Computed values

MACE-MPA-0 (machine-learned potential) run on CaSrO6 (C2, monoclinic) finished: mixing energy relative to SrO3 and CaO3 in the Aea2 structure = -1.011 meV/atom